With HSE06 ΔSCF on r²SCAN geometries, we obtain for a Zn atom (with a share of the trapped electrons; neighbours O at 1.87 and 1.93 Å; nearest metal In at 2.57 Å; 2.35 Å from the defect) at an O vacancy (charge 0; the missing O was bonded to 1 In, 1 Ga and 2 Zn; nearest metals Zn at 2.1 Å, Ga at 2.2 Å, In at 2.3 Å, Zn at 2.4 Å and Zn at 3.0 Å) in low-density non-crystalline InGaZnO4 (mass density 4.75 g/cm³) (remark: not checked against measurements; a learned potential made the glass) a Zn 2p binding energy relative to the average for zinc in the defect-free film of 0.03 eV.
With r²SCAN+rVV10, we obtain for the band of the Si-O stretch of OH bonded to Si (mixed with the motion of the slab's own bonds; 3 modes per cell) at the reacting site before the step O-H* + SiH3(NiPr2) → O-SiH3* + HNiPr2 on amorphous SiO2 surface carrying 4.1 × 10¹⁴ OH/cm² (1.5 nm² cell) (remark: such values missed their lab check in r2SCAN+rVV10; one small patch, and a learned potential made the glass) a ν̃_harm of the band's lowest-wavenumber component of 950 cm-1, an ω_harm (highest mode of the band) of 979 cm-1, a harmonic infrared absorption frequency for surface-normal polarisation of 973 cm-1 and a band position (harmonic, electric vector parallel to the surface) of 957 cm-1.
Calculations on Ge-substituted 3C-SiC (F-43m, 1.56% of the Si sublattice, dopant concentration 7.6×10²⁰ cm⁻³) (periodic array of neutral dopants, at the undoped r2SCAN lattice, no spin-orbit coupling) with r²SCAN (remark: not checked against measurements) yield a ΔE_V on doping (host-core aligned) of 0.006 eV, a fraction of spectral weight preserved at the valence band edge of 99 %, a percentage contribution of germanium to the valence band maximum (VBM) of 0.7 %, a host-core-aligned shift of the conduction band minimum (CBM) with doping of 0.010 eV, a Bloch character retained by the conduction band edge of 100 % and a Ge contribution to the conduction band minimum of 1.2 %.
With HSE06 on r²SCAN+rVV10 geometries, we obtain for TiO2 (α-PbO2 prototype, 8 f.u.) with 4 Ga-for-Ti and 4 Ta-for-Ti substitutions (lowest arrangement found, stress-free, space group P2/c) (remark: not checked against measurements; the α-PbO2-type cell's phonons weren't tested) a theoretical band gap of 5.3 eV.
With rev-vdW-DF2, we obtain for substitutional As at a top-layer Si site of Ni/Si-terminated NiSi(010) (axes b < a < c) an As height above the topmost atoms of the clean surface of 0.30 Å, a deviation of the arsenic atom from the regular lattice position of 0.31 Å, a minimum As–Ni interatomic distance of 2.35 Å, a minimum As–Si interatomic distance of 2.79 Å, a Bader charge on As of -0.10 e and a largest host-lattice atomic displacement u_max of 0.05 Å.
Calculations on Mg at the Ga position complexed with interstitial F (Mg_Ga–F_i) in GaN (in its lowest form at each charge) with HSE (remark: not checked against measurements) yield a min eig(P_ij), elastic dipole tensor, q = -2, E_F − E_VBM = 0 (positive for expansion) of 12.6 eV, an intermediate principal double-force moment of the defect (elastic dipole, positive = expansive), charge -2, Fermi level at the top of the valence band of 13.4 eV and a largest eigenvalue of the defect force-dipole tensor at charge -2, with the Fermi level at the valence band edge (positive when the defect expands the lattice) of 17.7 eV.
With LAK ΔSCF on r²SCAN geometries, we obtain for a hydroxyl's O at interstitial H (charge +1) in amorphous In-Zn oxide (In:Zn = 5:1) (remark: a learned potential made the glass; without the cell's charged background, about 0.2 eV higher per unit of positive charge) an average O 1s chemical shift from the mean oxygen binding energy in the defect-free film (8 sites) of 1.82 eV, an O 1s core-level binding energy shift relative to the O average in the defect-free film (minimum over 8 sites) of 1.35 eV and an O 1s core-level binding energy shift relative to the O average in the defect-free film (maximum over 8 sites) of 2.39 eV.
With r²SCAN-D4//PBE0-D3(BJ), we obtain for the gas-phase reaction Nb(N(CH3)2)5 → NbH(N(CH3)2)4 + CH3NCH2 (remark: not checked against measurements) a ΔH_rxn at 298 K of 163.3 kJ mol⁻¹.
Calculations on polar Pca2₁ ZrO2 containing Er on 6.25% of cation sites together with compensating O-site vacancies on 1.56% of O sites (stress-free, one quasi-random Zr30Er2O63 cell) with r²SCAN (remark: not checked against measurements) yield a cell length a of 5.294 Å, a b of 5.086 Å and a c-axis lattice constant of 5.124 Å.
Calculations on the gas-phase dissociative electron attachment e⁻ + SiCpMe → SiMe + Cp⁻ with B2GP-PLYP-D3(BJ)//ωB97X-D3(BJ) (remark: not checked against measurements) yield a thermochemical reaction threshold ΔE(0 K) of 1.23 eV.
Calculations on an O atom (bonded to 3 In; 3.61 Å from the defect) at interstitial H (charge +1; as a hydroxyl; nearest metals In at 2.5 Å, Ga at 2.6 Å, In at 2.7 Å, In at 2.7 Å and In at 2.8 Å) in amorphous multicomponent oxide with In, Ga and Zn cations in a mole ratio of 3:1:1 with r²SCAN (remark: not checked against measurements; a learned potential made the glass; without the cell's charged background, about 0.2 eV higher per unit of positive charge; with the core hole its sign may differ) yield an initial-state ΔBE(O 1s) vs. the O mean in the defect-free film of -0.11 eV and an initial-state O 1s core-level binding energy shift relative to the same atom in the defect-free structure of 0.28 eV.
Calculations on As at the Se position (As_Se) in ordered ZnSe0.25S0.75 [P-43m, No. 215] (an ordered alloy) with r²SCAN with HSE06 band edges (remark: this method missed its lab check) yield a maximum stable charge state, q_max of 1 e and a minimum stable charge state of -1 e.
With HSE, we obtain for Fe at the Sn position (Fe_Sn) in cassiterite (SnO2) (charge 0, spin 2, about D2h symmetry, nucleus: O with 3 Sn at 2.05 to 2.07 Å, 4.69 Å from the atom with the most spin, mean of 2 alike) a ¹⁷O HFC principal value A_ii (lowest in magnitude) of -1.42 MHz, a principal component of A(¹⁷O) with the second-largest magnitude of -1.45 MHz, a ¹⁷O principal hyperfine coupling constant (largest in magnitude) of -2.54 MHz and a core-polarization contribution to the ¹⁷O isotropic hyperfine coupling constant of 0.22 MHz.
Calculations on a surface Hf atom (bonded to 6 O, and to Cl of the adsorbate; 1.6 Å below the adsorbate-free surface's top heavy atom; one of 2 alike) beside the adsorbed product of the step O-H* + SiCl4 → O-SiCl3* + HCl on OH-terminated m-HfO2(-111) (terminal OH: 2.3 nm⁻², bridging OH: 2.3 nm⁻²) (coverage 0.76 per nm²) with r²SCAN+rVV10 (remark: the product may have lower forms) yield a shortest Hf–O bond of 2.00 Å, a maximum bond distance r_max(Hf–O) of 2.29 Å and a Hf–Cl bond length to the adsorbate of 2.65 Å.
Calculations on an added C atom (bonded to 5 Zn at 1.98 to 2.13 Å; 1.9 Å into the amorphous InGaZn4O7 from the interface) at C on O's site with added H (charge 0; spin moment 1 μB; 1.4 Å into the amorphous InGaZn4O7 from the interface) in a stack of a-Al2O3-coated a-InGaZn4O7 with HSE (remark: one small model of the interface; includes a wider rearrangement of the stack; a lower structure may be missing) yield a C IAO charge (ground state) of -1.82 e.
With r²SCAN ΔSCF on r²SCAN+rVV10 geometries, we obtain for a surface Si atom (bonded to 3 Si, and to Si of the adsorbate; 1.1 Å below the adsorbate-free surface's top heavy atom) beside reacted SiCl2 (inserted into a surface Si-Si bond) on 2×1-reconstructed Si(100) slab with both atoms of every dimer singly H-terminated (coverage 0.85 per nm²) (remark: its lab check passed, but had no case like this; other products may be lower) a BE(Si 2p3/2) relative to E_vac of the surface prior to adsorption (single-line experimental calibration) of 103.86 eV, a ΔE_B(Si 2p3/2) relative to the substrate line of 0.01 eV, a Si 2p3/2 initial-state shift vs. the substrate line of -0.05 eV and a final-state component of the Si 2p3/2 CLS (referenced to the substrate line) of 0.06 eV.
Calculations on B2 CdSr (r2SCAN structure) with r²SCAN yield a ballistic-limit conductance per cross-sectional area, current crossing the (001) plane of 0.484 ×10¹⁵ S/m², a ballistic-limit conductance per cross-sectional area, current crossing the (110) plane of 0.548 ×10¹⁵ S/m² and a ballistic-limit conductance per cross-sectional area, current crossing the (111) plane of 0.586 ×10¹⁵ S/m².
Calculations on a neutral O atom on C's site in H-covered 4H-SiC(000-1) (0.98 nm² cell) with rev-vdW-DF2//r²SCAN+rVV10 (remark: r2SCAN+rVV10 missed its lab check; a state is metallic, and so sensitive to the k-mesh; includes a rearrangement of the surface) yield a segregation energy from the fifth atomic layer to the top atomic layer, with that site's H gone to the gas as ½ H2 (negative if favourable) of -1.39 eV.
Calculations on the isolated neutral Ca–Os diatomic system (lowest electronic state found, classical scattering by the repulsive part of the potential, by centre-of-mass energy) with scalar-relativistic PBE0 (remark: not checked against measurements) yield a σ_MT(E = 100 eV) of 4.07 Å², a σ_MT(E = 300 eV) of 2.63 Å², a σ_MT(E = 1000 eV) of 1.48 Å² and a σ_MT(E = 3000 eV) of 0.781 Å².
With r²SCAN+rVV10, we obtain for an uncharged 180° domain wall in an SnS-type monolayer of SnSe (started on a row with an upper metal, two walls per 10 cells) (remark: not checked against measurements; the wall may be at a saddle, and functionals differ widely) a domain wall energy (negative if stripe domains are favored) of 46.54 meV/Å, a wall width (from the steepest gradient between rows) of 8.0 Å and a ratio of the peak polar displacement between domain walls to that of the monodomain layer of 0.98.
With ωB97M-V/C-PCM//B3LYP-D4, we obtain for the aqueous cleavage of the Si-Si bond of SiH2(SiH3)-SiH3 (a cluster model of silicon) by water (helped by F⁻) (3 further explicit waters, etchant at 1 mol/L, direct path with no adduct) (remark: this method missed its lab check) a free energy of the pre-reaction complex with respect to the isolated reactants at 25 °C of 39.0 kJ mol⁻¹, a ΔG(separated reactants → intermediate) at 25 °C, with the bond cleaved and a new substituent on the central atom of 92.3 kJ mol⁻¹, a G(TS2) − G(separated reactants) for H transfer at 25 °C of 96.4 kJ mol⁻¹ and a product-complex free energy at 25 °C, referenced to the free reactants of -38.5 kJ mol⁻¹.
With rev-vdW-DF2, we obtain for an ordered monolayer of the phosphonic acid C10H6F17O3P (R-PO(OH)2 → RPO3* + H2, R = 1H,1H,2H,2H-perfluorodecyl) on Cu(111) (clean surface) (remark: not checked against measurements; a small difference, which magnifies errors) a differential reaction energy per molecule from 2.60 to 3.04 molecules/nm² (negative = favorable) of -2.0 eV and a differential reaction energy per molecule from 3.04 to 3.64 molecules/nm² (negative = favorable) of -1.4 eV.
Calculations on perovskite CaTiO3 with 3 Zr for Ti in 8 formula units (one quasi-random cell, stress-free, space group P1, pseudocubic axes a ≤ b ≤ c) with GGA-PBEsol (remark: the same calculation in PBEsol on the r2SCAN+rVV10 structure missed its lab check) yield an optical dielectric constant along the a axis of 5.37, a bb component of the electronic dielectric tensor of 5.41 and a high-frequency dielectric constant along c of 5.40.
Calculations on a surface O atom (bonded to 2 Al; 1.9 Å below the adsorbate-free surface's top heavy atom) beside intact adsorbed InMe3 on amorphous Al2O3 with 7.2 F per nm² (coverage 0.90 per nm²) with r²SCAN on r²SCAN+rVV10 geometries (remark: one small patch, and a learned potential made the glass; the surface is metastable, as it has a lower form; at best metastable, as a reacted form is lower; a bond of the surface opens) yield a ground-state partial charge on O from Bader analysis of -1.62 e and a net Bader charge of the core-ionized oxygen atom, core-hole charge included of -0.88 e.